First-principles data

formula, symmetry, system, theory, true shear stress at a shear strain of 19.8% [GPa], true shear stress at a shear strain of 21% [GPa], true shear stress at a shear strain of 21.9% [GPa], true shear stress at a shear strain of 22.8% [GPa], true shear stress at a shear strain of 24.5% [GPa]
AlN, "P6_3mc, No. 186", "ordered alloy formed by replacing 1 out of every 8 Al atoms with C, wurtzite, charge-neutral Al7CN8 supercell, space group P3m1, (10-10)[-12-10] shear, other stress components relaxed", DFT-PBEsol, 16.2, 16.0, 15.7, 15.1, 11.3